| formula | case | theory | remark | result |
|---|---|---|---|---|
| amorphous oxide of Ga and Zn in the atomic ratio 1:1 | Ga atom (bonded to 4 O; 3.47 Å from the defect) at an O vacancy holding two H (charge +2; as one H on metal and a hydroxyl; the missing O was bonded to 2 Ga and 1 Zn; nearest metals Ga at 1.9 Å, Ga at 1.9 Å, Ga at 3.5 Å, Zn at 3.8 Å and Ga at 3.8 Å) | HSE06 on r2SCAN geometries | such values missed their lab check; a learned potential made the glass; includes a lasting rearrangement of the glass | quadrupole coupling C_Q of ⁷¹Ga 12.1 MHz |
| sodium interstitial close to the amorphous HfO2/amorphous InGaZn4O7 interface | 1.0 Å into the amorphous InGaZn4O7 from interface 2, bonded to 6 O + 1 Zn at charge +1 | HSE06 | one site in one model; the defect moves or rebonds away from this site | net spin moment (charge state +1) 0.00 μB; length of the Na atom's shortest bond, to O (charge state +1) 2.233 Å; intrinsic atomic orbital (IAO) charge of the Na atom (charge state +1) 0.73 e |
| added hydrogen atom in amorphous Ti47N33O20 | in one cell, at the highest saddle of the easiest endless path, with nearby atoms O 1.24, N 1.37, Ti 2.08, Ti 2.33 Å away | r2SCAN | a learned potential made the glass | imaginary vibrational frequency of H in the fixed host (lowest of three modes) 1380 cm⁻¹; vibrational frequency of H in the fixed host (middle of three modes) 1041 cm⁻¹; vibrational frequency of H in the fixed host (highest of three modes) 1540 cm⁻¹ |
| the reaction Ni(dmap)* → Ni(CH3N(CH3)CH2C(CH3)O)* + H* on Al-terminated Ni2Al3(10-11) | dmap: 1-dimethylamino-2-propoxide | harmonic transition-state theory on RPBE//rev-vdW-DF2 | - | log10 of the forward rate constant in s⁻¹ (200 °C) -1.5; log10 of the forward rate constant in s⁻¹ (300 °C) 1.1; log10 of the forward rate constant in s⁻¹ (400 °C) 3.0; log10 of the backward rate constant in s⁻¹ (300 °C, per site at unit coverages) 4.5 |
| all-amorphous Al2O3-on-In3GaZn2O8 stack | Zn atom (bonded to 2 O at 1.93 to 1.96 Å, 1 Zn at 2.57 Å and 1 Al at 2.64 Å; 1.7 Å from the defect's centre; 0.7 Å into the amorphous In3GaZn2O8 from the interface) at an O vacancy (charge 0; 0.4 Å into the amorphous Al2O3 from the interface) in a stack | r2SCAN ΔSCF on HSE06 geometries | atoms' shifts narrowly missed their lab check; one small model of the interface | core-level Zn 2p binding-energy shift (relative to the mean line inside the amorphous In3GaZn2O8 without the defect) 0.80 eV |
| CHCHCCHO/Ir(100) | - | RPBE//rev-vdW-DF2 | the same calculation in rev-vdW-DF2 missed its lab check | formation energy (against CH4(g), H2O(g) and H2(g)) 4.93 eV |
| gaseous BH2I | name: iodoborane | binary-encounter-Bethe (BEB) theory on Hartree-Fock orbitals with an ωB97M-V threshold | this method missed its lab check | peak total electron-impact ionization cross section 7.90 Å² |
| Al diffusion along the coincidence interface of Cu(111) with N-terminated wurtzite AlN(000-1) | matched at 13:9 surface cells, rotated by 13.9°, AlN strained by -2.2% and -2.2% | RPBE | the same calculation in r2SCAN missed its lab check; an idealized interface; the cell's two interfaces act on each other across the thin layer | activation energy including any defect formation (along [-101]) 1.04 eV; activation energy including any defect formation (along [1-21]) 1.04 eV |